Simulation summary

Compound & Space group & System & Theory & Remark & Result \\
\hline
triclinic C$_{18}$H$_{12}$N$_4$ & #2 & (001) plane strained biaxially by +3% & rVV10 & - & electron effective mass 1.39 m_e \\
monoclinic Al$_3$BAs$_4$ & #8 & lattice parameters set to Ga$_3$BAs$_4$ values & PBEsol & - & shear modulus (Hill average) 47.31 GPa; Young's modulus (Hill average) 119.0 GPa; longitudinal speed of sound in a polycrystal 6.032 km/s; transverse speed of sound in a polycrystal 3.448 km/s; elastic Debye temperature 417.4 K \\
Co4CuSe8 & F-43m & +2.4% uniaxial strain along [001] & WC & - & density of states within about 0.4 eV of the Fermi level 0.588 states/eV per atom \\
tetragonal Ti$_8$CoPd$_3$ & #123 & under biaxial strain of +3% in the (110) plane, other dimensions fixed & PBEsol & - & calculated band gap 0.00 eV \\
monoclinic WTiSn$_2$Se$_8$ & #12 & - & revTPSS & doubtful: the average over energy may be far from the value at the Fermi level itself, and can even change the other way & density of states within about 0.4 eV of the Fermi level 0.493 states/eV per atom \\
trigonal FeCoSi & #156 & (11$\bar{2}$0) plane strained biaxially by -1% & PBEsol & - & density of states within about 0.2 eV of the Fermi level 0.701 states/eV per atom; spin polarisation near the Fermi level -24.81 %; largest spin moment on one atom 2.570 μB; mean in-plane stress, positive in tension -4.503 GPa \\
Zr3NbAl2C2 & P-3m1 & P-3m1 order with 17% unlike pairs & PBEsol+SOC & - & density of states within about 0.4 eV of the Fermi level 0.409 states/eV per atom \\
Nb2Hf2S7Te & Pm & - & rVV10 & - & density of states within about 0.4 eV of the Fermi level 0.629 states/eV per atom; shear modulus (Hill average) 17.06 GPa; Young's modulus (Hill average) 45.16 GPa; Poisson's ratio (Hill average) 0.324 \\